We ran LAK on hexagonal Ba3Ca2O6Sr [No. 189] (remark: doubtful: it includes the strain energy of another functional's geometry) and found that its excess enthalpy over a mechanical mixture of P-6m2 BaSrO2 and P-6m2 BaCaO2 is 3.385 meV atom⁻¹.